First-principles data

compound; space group; case; functional; remark; result
detachment of CO from surface-bound Mo(CO), with both CO and Mo staying adsorbed, on Mo(110); -; -; rev-vdW-DF2; "this method missed its lab check; the top lies below the separated reactants or products"; activation barrier from the adsorbed reactant 0.18 eV
amorphous In-Ga-Zn-O (In:Ga:Zn = 5:1:3); -; "In atom (bonded to 5 O; to 6 O without the defect; 2.72 Å from the defect) at interstitial H (charge -1; as a hydroxyl; nearest metals Zn at 2.4 Å, In at 2.6 Å, In at 2.7 Å, In at 2.7 Å and In at 2.8 Å)"; DFT (r2SCAN); "not checked against measurements; a learned potential made the glass; it may ionize in a larger cell; metals trap two of the electrons, and in HSE06 such forms are almost never as stable as charge +1; without the cell's charged background, about 0.2 eV higher per unit of positive charge; with the core hole its sign may differ"; "initial-state In 1s binding-energy shift (relative to its element's mean in the defect-free film) 0.32 eV; initial-state In 1s binding-energy shift (relative to the same atom without the defect) 0.54 eV"
gas-phase dissociative electron attachment e⁻ + Ge(allyl)2 → Ge(allyl)⁻ + allyl; -; -; ωB97M-V//ωB97X-D3(BJ); not checked against measurements; thermochemical threshold energy at 0 K 1.40 eV
reaction Rh(acac)3(g) + 69/2 H2O2(g) → Rh(s) + 15 CO2(g) + 45 H2O(g); -; acac: acetylacetonate; RPBE//rev-vdW-DF2; this method missed its lab check, putting depositions too far uphill; "electronic reaction energy -109.83 eV; reaction free energy with each gas at 1 bar (200 °C) -126.76 eV; reaction free energy with each gas at 1 bar (300 °C) -130.09 eV; reaction free energy with each gas at 1 bar (400 °C) -133.33 eV"
gaseous ZrCl4(py); -; name: tetrachloro(pyridine)zirconium; ωB97M-V//ωB97X-D3(BJ); not checked against measurements; "vertical ionization energy 10.46 eV; adiabatic ionization energy 9.54 eV; vertical electron affinity 0.95 eV; adiabatic electron affinity 1.44 eV; anion vertical detachment energy 2.18 eV"
amorphous In-Zn-O with In:Zn = 5:1; -; "In atom (bonded to 6 O; 3.60 Å from the defect) at an O vacancy holding one H (charge +1; as H on metal; the missing O was bonded to 3 In and 1 Zn; nearest metals In at 2.0 Å, Zn at 2.5 Å, In at 2.6 Å, In at 2.8 Å and In at 3.0 Å)"; DFT (r2SCAN); "not checked against measurements; a learned potential made the glass; without the cell's charged background, about 0.2 eV higher per unit of positive charge; with the core hole its sign may differ"; "initial-state In 1s binding-energy shift (relative to its element's mean in the defect-free film) 0.51 eV; initial-state In 1s binding-energy shift (relative to the same atom without the defect) 0.22 eV"
pristine AlN(10-10); -; "etch step *AlBr + HBr(g) → *AlBr-Br + H (on 1 N) (HBr splitting its H-Br bond; once the site has reacted with 1 HBr), supercell cross-section 0.93 nm²"; rev-vdW-DF2//r²SCAN+rVV10; "not checked against measurements; a barrierless path may exist; the product isn't quite the equation's"; reverse barrier (from an intermediate) 2.40 eV
polar orthorhombic (Pca21) Hf0.5Zr0.5O2 with Mg on 3.12% of the cation sites and compensating vacancies on 1.56% of the O sites; -; clamped to the polar phase's (001) plane at +2% biaxial strain, in its own lowest orientation, one quasi-random Zr16Hf15MgO63 cell; r²SCAN+rVV10; -; "volume per cation site 34.22 Å³; mean in-plane stress (positive if tensile) 5.8 GPa"
third transition state in the aqueous cleavage of the Si-Ge bond of SiH(GeH3)2-GeH3 (a cluster model of SiGe) by F⁻; -; "3 further explicit waters, etchant at 1 mol/L, associative path; at this point: Si-O forms and H transfer"; ωB97M-V/SMD//B3LYP-D4; -; "intrinsic atomic orbital charge on the central Si 0.83 e; intrinsic atomic orbital charge on the leaving Ge -0.13 e; Si-O Wiberg bond order (forming bond) 0.40"
rutile SnO2; P42/mnm; C on O's site, charge +2; DFT (r2SCAN); such values missed their lab check; "initial-state O 1s binding-energy shift from the perfect crystal (one atom 3.6 Å from the defect's centre) 0.64 eV; initial-state O 1s binding-energy shift from the perfect crystal (one atom 3.7 Å from the defect's centre) 0.69 eV; initial-state O 1s binding-energy shift from the perfect crystal (one atom 3.8 Å from the defect's centre) 0.78 eV; initial-state O 1s binding-energy shift from the perfect crystal (one atom 4.0 Å from the defect's centre, the lower in value of 2 sorts there) 0.66 eV; initial-state O 1s binding-energy shift from the perfect crystal (one atom 4.0 Å from the defect's centre, the higher in value of 2 sorts there) 1.00 eV; initial-state O 1s binding-energy shift from the perfect crystal (one atom 5.3 Å from the defect's centre) 0.86 eV"
wurtzite zinc oxide; #186; Mg interstitial (Mg(i)); HSE06 + a hydrogenic model with r²SCAN's band mass; "a lower state may be missing; the host's gap may be too narrow; this method missed its lab check"; "transition level above valence band (+2/+1) 2.41 eV; transition level below conduction band (+2/+1) 0.13 eV; transition level above valence band (+1/0) 2.51 eV; transition level below conduction band (+1/0) 0.03 eV"
gas-phase reaction [InEt]2 → 2 InEt; -; -; a collision-limit estimate on ωB97M(2)//PBE0-D3(BJ); "not checked against measurements; at the collision or kT/h limit"; "log10 of an upper bound on the high-pressure rate constant in s⁻¹ (200 °C) 13.0; log10 of an upper bound on the high-pressure rate constant in s⁻¹ (300 °C) 13.1"
an O vacancy holding one H in amorphous In-Sn-Zn oxide (In:Sn:Zn = 3:1:2); -; -; hybrid DFT (HSE06); "a learned potential made the glass; not checked against measurements; in r2SCAN it would probably ionise first at some sites"; "standard deviation over sites of the lowest single-hop barrier (charge +1, from H on metal to a hydroxyl) 0.57 eV; standard deviation over sites of the lowest single-hop barrier (charge +1, H moves among the metals) 0.75 eV"
scission of CH2CC* into CHCC* and H* on the (100) face of the δ phase of Ni2Si terminated by Ni (axes b < a < c); -; -; harmonic transition-state theory on RPBE//rev-vdW-DF2; -; "log10 of the forward rate constant in s⁻¹ (200 °C) 4.7; log10 of the forward rate constant in s⁻¹ (300 °C) 6.2; log10 of the forward rate constant in s⁻¹ (400 °C) 7.3; log10 of the backward rate constant in s⁻¹ (300 °C, per site at unit coverages) 8.8"
w-Al0.67Sc0.33N(0001) capacitor (Al(111) electrodes, shorted, V = 0); -; 8 cation planes thick, ordered alloy with zigzag chains of the rarer cation, fcc Al strained to fit the film, abrupt single-domain model, with 1/3 N removed for each outermost cation at its top interface, polarized toward the top interface; r²SCAN+rVV10; "not checked against measurements; an electrode reconstructed; an electrode reconstructed in the reference capacitor; includes any change in the interface's reconstruction"; energy change from the stoichiometric interface (relative to N2 at 0 K, uncorrected) 4.08 eV per N removed
Ru(0001)-p(2×2)-O (θ = 1/4, hcp sites); -; "S atom (in F3S, which has no bond to the surface; bonded to 3 F) of reacted SF6 (split into F3S (with no bond to the surface) and 3 × F (on Ru)), coverage = 0.99/nm2"; r²SCAN ΔSCF on r²SCAN+rVV10 geometries; "its lab check passed, but had no case like this; other products may be lower; a charge-transfer final state, so the main line may lie higher"; core-level S 2p3/2 binding energy (from the Fermi level, calibrated to one measured line) 168.49 eV
the gas-phase protolysis Si(CH3)3(N(CH3)2) + HI → SiI(CH3)3 + HN(CH3)2; -; -; ωB97X-D3(BJ); -; "Si-N distance (reacting bond in the first reactant) 1.74 Å; Si-N Mayer bond order (reacting bond in the first reactant) 1.07; Hirshfeld charge on the Si in the first reactant 0.41 e; H-I distance (reacting bond in the second reactant) 1.61 Å; H-I Mayer bond order (reacting bond in the second reactant) 0.99"
amorphous InGaZnO4 of low density (5.53 g/cm³); -; In atom (bonded to 5 O at 2.06 to 2.43 Å), defect-free, quenched sample 6; DFT (r2SCAN); "such values missed their lab check, which had only other elements; a learned potential made the glass"; "quadrupole coupling C_Q of ¹¹⁵In -249 MHz; field-gradient asymmetry η 0.57"
Mg_Al–Hf_Al defect pair at the (10-10) 180° domain wall in wurtzite AlN; -; IDB* zigzag wall, q = 0, defect sites (0.333, 0.667, 0) and (-0.333, 0.333, -0.5) in the paraelectric reference cell, 93 Å² of wall per defect, wall kept planar as it moves; PBEsol on r²SCAN+rVV10 geometries; not checked against measurements; "highest overall climb for the wall to pass the defect (easier direction) 2.921 eV; highest overall climb for the wall to pass the defect (harder direction) 3.015 eV; barrier for the same area of wall without the defect 2.868 eV"
monoclinic hafnia; -; Ir interstitial (Ir(i)), N↑ − N↓ equivalent to 1 μB at q = 0 and 0 μB at q = -1, higher-lying local minimum at q = 0; hybrid DFT (HSE06); "one charge is never the lowest (negative U); such barriers missed their lab check, and real ones can be far lower"; "classical capture barrier from the configuration-coordinate curves (electron capture at charge 0) 0.33 eV; Marcus capture barrier (electron capture at charge 0) 0.36 eV"
CHCHCCHO adsorbed on Cu(111); -; -; RPBE//rev-vdW-DF2; the same calculation in rev-vdW-DF2 missed its lab check; formation energy (against CH4(g), H2O(g) and H2(g)) 7.64 eV
pseudomorphic V on bare MgO(100); -; -; DFT-PBEsol; the same calculation in r2SCAN+rVV10 missed its lab check on wetting; "energy per atom to add monolayer 1 from the unstrained bulk metal (negative if it wets) 2.50 eV; change in surface energy from the first monolayer, against the bulk metal 4.55 J/m²"
amorphous In-Ga-Zn oxide (In:Ga:Zn = 1:3:6); -; "Ga atom (neighbours O at 1.83, 1.83 and 1.86 Å; H at 1.63 Å; nearest metal Zn at 3.02 Å; 1.63 Å from the defect) at an O vacancy holding one H (charge +1; as H on metal; the missing O was bonded to 1 Ga and 2 Zn; nearest metals Ga at 1.8 Å, Zn at 1.9 Å, Zn at 2.3 Å, Zn at 2.6 Å and Ga at 3.3 Å)"; LAK on r²SCAN geometries; "such values missed their lab check; a learned potential made the glass"; "quadrupole coupling C_Q of ⁷¹Ga -7.7 MHz; field-gradient asymmetry η 0.40"
β-gallium(III) oxide; #12; substitutional Se on the O site (SeO), threefold-coordinated O site with two octahedral Ga neighbors, neutral charge state, defect concentration 1×10²⁰ cm⁻³; r²SCAN + T-matrix and Boltzmann transport; "this method missed its lab check; the longest shear waves are probably too slow"; mean phonon-defect scattering rate from the mass change alone (1 THz) 0.068 ns⁻¹